Computed values

Calculations on BaCeBS4 (P21/m) with r²SCAN yield a max. atomic-sphere spin moment m_s of 0.99 μ_B.
With r²SCAN, we obtain for intermetallic Ba3Ni2Ga9 (Immm) a real part of the dielectric function at 633 nm of -1.8 and an optical dielectric constant (imaginary part, 633 nm) of 22.
Calculations on LiHC2O2 (P-1) with r²SCAN yield an abs(C_Q) for H of 0.196 MHz and a highest H NQR frequency of 0.149 MHz.
With r²SCAN, we obtain for Sn2InPt2RhY3 (Amm2) a N(E_F) of 0.43 per eV per atom.